Simulation summary

## amorphous InGaZnO4 of low density (4.75 g/cm³), Ga atom (bonded to 4 O; 3.10 Å from the defect) at interstitial H (charge +1; as a hydroxyl; nearest metals Ga at 2.2 Å, Zn at 2.3 Å, Zn at 2.4 Å, In at 3.1 Å and Ga at 3.1 Å)
r2SCAN results
remark: not checked against measurements; a learned potential made the glass; includes a lasting rearrangement of the glass; without the cell's charged background, about 0.2 eV higher per unit of positive charge; with the core hole its sign may differ
Ga 1s XPS binding energy shift (initial-state approximation) referenced to the mean of all Ga sites in the defect-free film: -0.03 eV
defect-induced initial-state shift in the Ga 1s binding energy of the same atom: -0.09 eV